Computed values

C$_{4}$CaMg$_{3}$O$_{12}$ (R$\bar{3}$) by DFT-r2SCAN (remark: without LO-TO splitting) -> highest zone-center phonon frequency 1463 cm⁻¹
AgBO$_{4}$Zn$_{2}$ (Pc) by r2SCANh (remark: without LO-TO splitting) -> highest zone-center phonon frequency 944 cm⁻¹